DFT results

At the HSE06 on r²SCAN geometries level, an O atom (bonded to 1 In and 2 Ga; 3.29 Å from the defect) at an O vacancy (charge +2; the missing O was bonded to 1 In, 1 Ga and 2 Zn; nearest metals Zn at 1.8 Å, Zn at 1.8 Å, Ga at 2.7 Å, In at 3.0 Å and Zn at 3.0 Å) in amorphous InGaZnO4 generated with a cooling rate of 3 K/ps (remark: such values missed their lab check; a learned potential made the glass; includes a lasting rearrangement of the glass) shows a NQCC C_Q for ¹⁷O of 3.83 MHz.